crystal  symmetry  case  theory  result
CaNi2As2  I4/mmm, #139  wavelength: 520, thickness: 10  r2SCAN meta-GGA  minimum principal-axis plasma energy ħω_p,min 4.35 eV; transparency bandwidth above the lowest plasmon energy 0.00 eV; reflectivity at 520 nm 52 %; −ε′/ε″ (520 nm) 0.21; CIE 1976 lightness (L*) 76; CIELAB a* -8
CaMgBiAs  I4/mmm, #139  -  r2SCAN+rVV10  minimum principal-axis plasma energy ħω_p,min 0.31 eV; solar absorptance of a flat surface 48 %; −ε′/ε″ (555 nm) 0.00; reflectivity at 555 nm 23 %; T_vis (daylight, 10 nm thick film) 63 %; variation of reflectance R with polarisation at 555 nm 22 points
SrCu2Ga  R-3m  wavelength: 633, thickness: 10  DFT (PBEsol)  minimum principal-axis plasma energy ħω_p,min 2.99 eV; transparency bandwidth above the lowest plasmon energy 0.00 eV; reflectivity at 633 nm 65 %; −ε′/ε″ (633 nm) 1.13; CIE 1976 lightness (L*) 81; CIELAB a* -3
LuHCl  P4/nmm, #129  -  r2SCAN+rVV10  minimum principal-axis plasma energy ħω_p,min 1.24 eV; solar absorptance of a flat surface 63 %; −ε′/ε″ (633 nm) 0.00; reflectivity at 633 nm 30 %; T_vis (daylight, 10 nm thick film) 48 %; variation of reflectance R with polarisation at 633 nm 3 points